Calculated properties

Compound, Space group, System, Functional, Remark, Result, lab value
hP12-WB2, -, "neutral B vacancy defect (VB) (site 1 of 3), 48-site supercell, μ_B at the B-rich limit", DFT (PBEsol), -, defect formation energy 2.7 eV, -
ZrSiO4, I41/amd, -, DFT (PBE), -, highest zone-centre vibration of the computed cell 974.4 cm⁻¹, -
Ge2SiN4, R3m, "Ga substituting for Si (6-fold site), 1 in 4", DFT (PBEsol), -, lattice constant a 5.751 Å; lattice constant c 14.03 Å; mean distance from the doped site to its 6 nearest neighbours 2.037 Å; change in volume per atom 1.986 %, -
As2 Ga1 In3 P2, Fmm2, -, DFT (PBE), -, bulk modulus 56 GPa, -
S4 Sn1 V1, C2/m, "two-dimensional structure, 1 layer thick", PW91, -, density of states within about 0.2 eV of the Fermi level 0.459 states/eV per atom; spin polarisation near the Fermi level 56.63 %; largest spin moment on one atom 0.700 μB, -
H2 Na1 O2 Rb1, Pm, -, DFT-LDA, -, computed band gap 2.5 eV, -
Ni3 Pt1 Si4, Pm, "Pd at the Ni position (PdNi) (site 3 of 3), doped with 16.7% palladium", DFT (PBE), -, lattice constant a 5.344 Å; lattice constant b 3.439 Å; lattice constant c 5.840 Å; mean distance from the doped site to its 10 nearest neighbours 2.618 Å; change in volume per atom 2.891 %, -
Co2 Cu1, P-3m1, -, DFT (r2SCAN), -, density of states within about 0.4 eV of the Fermi level 0.635 states/eV per atom; spin polarisation near the Fermi level -57.53 %; largest spin moment on one atom 1.807 μB, -
2H-MoS2, -, "Fe at the Mo position (FeMo), sublattice concentration 1/8", DFT-LDA, -, net spin moment of the cell 2 μB; largest spin moment on one atom 1.710 μB, -
As1 Ga2 In1 Sb2, I-4m2, "Cd at the In position (CdIn), sublattice concentration 1/5", MACE-MPA-0 (machine-learned potential), -, substitution energy 0.2 eV, -
As2 Se3, R-3m, -, r²SCAN+rVV10, -, computed smallest direct gap 0.289 eV, "As2 Se3 (phase not stated): smallest direct gap 2.2 eV (single crystal, optical absorption and photoconduction)"
Ge2 N2 O1(010) surface, Cmc2_1, 11.7 Å thick layer, hybrid DFT (HSE06), -, electron affinity 4.4 eV, -
Ge1 Si3(010) surface, Pmc2_1, H-terminated 13.4 Å slab, DFT (PBEsol), -, electron affinity 3.8 eV, -
rock salt ScN, -, "S at the N position (SN), sublattice concentration 1/16", SevenNet-l3i5 (machine-learned potential), -, substitution energy 0.8 eV, -
Co1 Fe3, Pmma, "Ni at the Co position (NiCo), doped with 25% nickel", DFT (PBEsol), -, spin polarisation near the Fermi level -16.20 %; net spin moment of the cell 35.47 μB; largest spin moment on one atom 2.639 μB, -
Hg1 O3 Pb1, R-3c, "N at the O position (NO), doped with 8.33% nitrogen", DFT (PBEsol), -, lattice constant a 5.819 Å; lattice constant c 14.58 Å; mean distance from the doped site to its 3 nearest neighbours 2.224 Å; change in volume per atom 0.679 %, -
Al3 Li1 P4 Sr1, P-43m, -, DFT (PBE), doubtful: it includes the strain energy of another functional's geometry, energy of formation -0.6 eV/atom, -
Co7 Mn1, R-3m, "Cu at the Co position (CuCo) (site 1 of 4), sublattice concentration 1/28", DFT (r2SCAN), -, density of states within about 0.4 eV of the Fermi level 0.814 states/eV per atom; spin polarisation near the Fermi level -63.40 %; net spin moment of the cell 63.7 μB; largest spin moment on one atom 3.191 μB, -
zinc blende BeTe(110) surface, -, 17.8 Å thick layer, PET-OMAD-S (machine-learned potential), -, surface energy 0.5 J/m2, -
Ga2 Se1 Te1, P-3m1, "two-dimensional structure, 1 layer thick", PBE+D4, doubtful, electron affinity 3.8 eV, -
S2 Se1 Zn3, Cm, -, DFT (PBEsol), -, computed widest gap near the Fermi level 1.658 eV; computed gap between filled and empty levels 1.658 eV, -
Cl3 Y1, C2/m, "two-dimensional structure, 2L", r²SCAN+D3(BJ), doubtful, hole mass (harmonic mean over directions) 4.676 m_e, -
InGaSb2, Cm, "(010) surface, 11.3 Å film", DFT (PBEsol), -, work function 4.4 eV, -
Cd1 Hg1 Mg1 Te3(010) surface, Imm2, 4.6 Å thick layer, DFT (r2SCAN), -, ionization energy 5.6 eV, -
Au1 F6 Li1, R-3, -, DFT (PBEsol), -, volume 12 Å³/atom, -
Br8 Hf1 Zr1, P2, "neutral Br vacancy defect (VBr) (site 4 of 4), 30-atom simulation cell", HSE06@PBE, -, computed widest gap near the Fermi level 2.806 eV; computed gap between filled and empty levels 1.100 eV; net spin moment of the cell 1 μB; largest spin moment on one atom 0.305 μB, -
Sb2 Th1, Cmme, "neutral interstitial B (B(i)), 24-atom supercell at +1.5% equibiaxial strain parallel to (110), Sb-rich growth conditions", r²SCAN+rVV10, doubtful, defect formation energy 1.5 eV, -
Be2 Cd1 Se1 Te3 Zn1(010) surface, Cm, 4.1 Å thick layer, DFT (r2SCAN), -, ionization energy 5.8 eV, -
Ag1 Au1 Pt2, C2/m, -, EAM (force field), -, volume 16 Å³/atom, -
Mo1 S8 V1 W2, Pmm2, "Sb at the W position (Sb(W)) (site 1 of 2), sublattice concentration 1/4", PBE+D3(BJ), -, lattice constant a 3.228 Å; lattice constant b 11.76 Å; lattice constant c 5.601 Å; mean distance from the doped site to its 6 nearest neighbours 2.544 Å; change in volume per atom 4.041 %, -
Sn3PtS7Se, R3m, -, DFT (r2SCAN), -, lattice constant a 7.436 Å; lattice constant c 17.65 Å, -
Na2 S1, -, "(111) thin film, ca. 11 Å thick, outermost sodium exchanged for potassium", PBE+D3(BJ), -, computed band gap 1.4 eV, -